Task: estimate the ωB97X-D3(BJ) result for the reactant complex of the gas-phase protolysis Ir(cod)Cp + HCl → Ir(cod)Cl + CpH (singlet; cod: 1,5-cyclooctadiene).
Answer: scissile Ir–C bond distance 2.20 Å, MBO(Ir–C) for the bond broken during the reaction 2.00, scissile H–Cl bond distance 1.31 Å, MBO(H–Cl) for the bond broken during the reaction 0.88, Ir–Cl distance (bond formed in the reaction) 3.81 Å and iridium-chlorine bond order from Mayer analysis for the bond that the reaction forms 0.04